Computed values

r2SCANh predicts that Ti₄Ta₂O₁₃ (C2/c) has a calculated smallest direct gap of 3.36 eV, a calculated band-gap energy (incl. SOC) of 3.36 eV, a ρ_calc of 6.13 g cm⁻³ and a formation energy ΔEcp relative to the most competing phases of 20 meV per atom.

DFT-HSE06 gives Ra₃SnS (Pnma) a calculated smallest direct gap of 0.54 eV.